Task: estimate the RPBE + defect scattering theory result for rhenium on the copper site in Al2Cu in I4/mcm (remark: not checked against measurements).
Answer: residual resistivity in the dilute limit (averaged over directions) 13.5 μΩ cm per at.%

Task: estimate the DD-RSH-CAM result for titanium at an interstitial site in rhombohedral InSe (remark: this charge state isn't settled).
Answer: distance from the Ti atom to its nearest neighbour, Se (charge +2) 2.75 Å and distance from the Ti atom to its nearest neighbour, Se (charge 0) 2.66 Å

Q: What does r²SCAN give for a vacancy of O in rhombohedral LaAlO3 in R-3c (charge 0) (remark: the vacancy's electrons may be shared out unevenly)?
A: The Bader charge of Al (mean over 2 atoms 1.9 Å from the defect's centre) is 2.04 e, the Bader charge of La (one atom 2.5 Å from the defect's centre) is 2.00 e, the Bader charge of O (mean over 8 atoms 2.7 Å from the defect's centre) is -1.58 e, the Bader charge of La (mean over 2 atoms 2.7 Å from the defect's centre) is 2.04 e, the Bader charge of La (one atom 2.8 Å from the defect's centre) is 2.08 e and the Bader charge of O (mean over 2 atoms 3.6 Å from the defect's centre) is -1.55 e.

Q: What does a mean-field microkinetic model on rev-vdW-DF2 (worse than guessing on published processes) give for the thermal ALD cycle Rh(CH2CHCH2)3 / purge / N2H4 / purge for Rh on Rh(211) (doses: 10 Pa for 2 s then 100 Pa for 10 s, with 5 s purges) (remark: this model missed its lab check; every site acts as a step edge in the model; the precursor already loosens a ligand as it lands; the model has no sink for the precursor's carbon, so any that stays limits growth; the precursor may go on decomposing, so the real window may end far lower; the film may be impure; the window has gaps)?
A: The lowest temperature of the ALD window (scanned from 50 to 400 °C) is 275 °C.

Task: estimate the r²SCAN+rVV10 result for polar orthorhombic Hf0.5Zr0.5O2 (space group 29) with cation-site Gd at 6.25% and compensating O vacancies on 1.56% of the O sublattice ((111) film, -1% biaxial strain, one Hf15Zr15Gd2O63 SQS).
Answer: volume per cation site 33.59 Å³, mean polar displacement of the anions from their fluorite sites 0.278 Å and mean in-plane stress (positive if tensile) -3.6 GPa

Task: estimate the optB88-vdW//r²SCAN+rVV10 result for the reaction TiCl4 → TiCl3* + Cl* at a full inhibitor layer of acetylacetone (enol) (bound by Hacac → C5H7O2* + ½ H2; 3.4 per nm²) on bare TiN(100) surface (A = 1.78 nm² per cell) (remark: not checked against measurements; the adsorbed precursor is ionized, so this holds only at about one per cell).
Answer: activation barrier (from the adsorbed state) 1.54 eV

Task: estimate the r²SCAN+rVV10 result for an adatom of H on free-standing monolayer WS2 (2H) under 2% biaxial tension (remark: not checked against measurements).
Answer: binding energy of the free neutral atom to the sheet (positive if bound) 0.52 eV

Q: What does ωB97M-V/SMD//B3LYP-D4 with 12 explicit outer waters give for the deprotonation of [Pd(C2H3N3)(H2O)3]²⁺ in water to give [Pd(C2H3N3)(OH)(H2O)2]⁺ and H⁺ (ligand, in any protonation state: 1,2,4-triazole) (remark: this method missed its lab check; the method's mean absolute error on like measurements is 1.6 log units)?
A: The pKa at 25 °C is 4.8 and the standard Gibbs energy of reaction at 25 °C is 27.5 kJ/mol.